Calculated properties

amorphous gallium-zinc oxide (1:2 Ga:Zn), Zn atom (bonded to 3 O; 3.44 Å from the defect) at an O vacancy (charge 0; the missing O was bonded to 1 Ga and 3 Zn; nearest metals Zn at 1.5 Å, Ga at 1.7 Å, Zn at 2.2 Å, Zn at 2.2 Å and Zn at 3.3 Å) by r2SCAN (remark: not checked against measurements; a learned potential made the glass; with the core hole its sign may differ) -> Zn 1s XPS binding energy shift (initial-state approximation) referenced to the mean of all Zn sites in the defect-free film 0.50 eV, Zn 1s binding energy shift in the initial-state approximation, relative to the same atom without the defect -0.01 eV
amorphous indium-zinc oxide (2:1 In:Zn), Zn atom (bonded to 4 O; 3.32 Å from the defect) at an O vacancy holding one H (charge -1; as H on metal; the missing O was bonded to 3 In; nearest metals In at 1.7 Å, In at 1.9 Å, In at 2.2 Å, In at 3.3 Å and In at 3.7 Å) by r2SCAN (remark: not checked against measurements; a learned potential made the glass; it may ionize in a larger cell; metals trap two of the electrons, and in HSE06 such forms are almost never as stable as charge +1; without the cell's charged background, about 0.2 eV higher per unit of positive charge; with the core hole its sign may differ) -> Zn 1s XPS binding energy shift (initial-state approximation) referenced to the mean of all Zn sites in the defect-free film 0.28 eV, Zn 1s binding energy shift in the initial-state approximation, relative to the same atom without the defect 0.16 eV